Simulation summary

formula & space group & system & theory & remark & result \\
\hline
monoclinic In$_{3}$Al$_{4}$P$_{2}$As$_{5}$ & Cm & neutral v$_{Al}$ (site 1 of 4), supercell size: 42 atoms & HSE06 & doubtful & calculated widest band gap in the vicinity of the Fermi level 1.119 eV; total spin moment per cell 3 Bohr magnetons; highest spin moment of any atom 0.277 Bohr magnetons \\
cubic Zr$_{6}$AgIn & Pm$\bar{3}$ & neutral v$_{Ag}$, supercell size: 32 atoms & LDA & - & DOS within ~0.4 eV of E$_{F}$ 1.079 states/eV per atom \\
trigonal TlAlMo$_{2}$O$_{8}$ & P$\bar{3}$m1 & - & PBEsol & - & calculated lowest direct band-gap energy E$_{dir}$ 3.951 eV \\
SiTe$_{2}$ & - & 2D sheet & BLYP & - & valence band maximum below the vacuum level 4.92 eV \\
La2PbSnO6 & R3 & P substituting for O (3-fold site), 1 in 24 & PBEsol & - & ΔE$_{sub}$ 4.85 eV \\
monoclinic Zn$_{6}$S$_{5}$Te & C2 & - & r²SCAN & - & hole effective mass (harmonic mean over directions) 0.398 mₑ \\
ZrTa2Ge6 & C222 & - & PBEsol & - & DOS within ~0.4 eV of E$_{F}$ 0.274 states/eV per atom; formation energy referenced to the P6222 phases of ZrGe$_{2}$ and TaGe$_{2}$ -16.90 meV atom⁻¹ \\
AuCu$_{2}$In$_{4}$ & - & (100) surface slab, thickness t ≈ 11 Å (ordered-cell indices), Ag substitution at the outermost In sites & PBEsol & - & average distance from each atom to its closest neighbor 2.617 Å; thickness d from the bottommost to the topmost atom 9.525 Å; distance from a substituted site to the nearest host atom in the film 2.577 Å \\
cubic Fe$_{6}$ZnInN$_{2}$ & Fm$\bar{3}$m & - & PBEsol & - & a-axis length 7.540 Å \\
CdHgZnTe3 & P3m1 & (11-20) surface, 4.5 Å film & LDA & - & E$_{vac}$ − E$_{CBM}$ 3.56 eV \\
Sr2Pt2GaSn3 & P1 & - & PBEsol & - & a-axis length 4.358 Å; unit-cell edge length b 6.157 Å; lattice parameter c 7.491 Å; crystallographic density D$_{x}$ 8.756 g/cc; average distance from each atom to its closest neighbor 2.814 Å; mean bond length at the Ga site for 3-fold coordination 2.633 Å \\
SrGa2S4 & I422 & - & HSE06 & - & crystallographic density D$_{x}$ 3.518 g/cc; a-axis length 7.485 Å; lattice parameter c 5.986 Å \\
Y8InSe4 & I4/m & (101) surface, 7.5 Å film & r²SCAN & - & calculated energy band gap 0.00 eV \\
orthorhombic HgB$_{4}$O$_{7}$ & Pmn2$_{1}$ & Al$_{Hg}$, 1 of 4 replaced & HSE06 & doubtful: it includes the strain energy of another functional's geometry & ΔE$_{sub}$ -3.52 eV \\
monoclinic Ba$_{4}$Sr$_{3}$Ca$_{2}$ & C2/m & - & r²SCAN & - & volume 56.3 Å³/atom \\
tetragonal La$_{2}$PtN$_{2}$ & I4/mmm & - & PBEsol & - & lowest Γ-point phonon frequency excluding acoustic modes (imaginary reported as negative) 101.7 cm^-1 \\
orthorhombic Al$_{4}$CO$_{4}$ & Cmc2$_{1}$ & Pt$_{Al}$ (site 1 of 3), 1 of 24 replaced & HSE06 & - & calculated widest band gap in the vicinity of the Fermi level 2.064 eV; calculated energy of the lowest unoccupied state relative to the highest occupied state 1.626 eV; total spin moment per cell 1 Bohr magnetons; highest spin moment of any atom 0.223 Bohr magnetons \\
hexagonal Sr$_{3}$PtAl$_{3}$Sn$_{2}$ & P$\bar{6}$2m & - & r²SCAN-L & - & calculated energy band gap 0.00 eV \\
tetragonal Sc$_{2}$Ge(0 0 1) slab & P4/nmm & film thickness 22.3 Å & vdW-DF3-opt2 & - & DOS within ~0.2 eV of E$_{F}$ 0.732 states/eV per atom \\
stannite-type Cu$_{2}$HgGeS$_{4}$ & - & - & r²SCAN & - & ΔH$_{f}$ -0.40 eV/atom \\
tetragonal Fe$_{2}$GaAl & P4/mmm & neutral v$_{Al}$, supercell size: 32 atoms & PBEsol & - & average outward displacement of the defect's nearest neighbors -0.208 Å; maximum displacement of a host atom from its unrelaxed position 0.209 Å \\
Sc3RhAl3Si2 & P-62m & Cd substituting for Al, 1 in 9 & MACE-MPA-0 (machine-learned potential) & - & ΔE$_{sub}$ 1.03 eV \\
rhombohedral Sc$_{4}$Pt$_{2}$NiZn & R$\bar{3}$m & Zr$_{Sc}$ (14-fold site), 1 of 16 replaced & mBEEF & doubtful: it includes the strain energy of another functional's geometry & ΔE$_{sub}$ 0.46 eV \\
Hf$_{3}$Se$_{2}$ & - & neutral v$_{Hf}$ (8-fold site) in a sheet, 20-atom cell, Hf-rich growth conditions & r²SCAN & - & defect formation energy 1.92 eV \\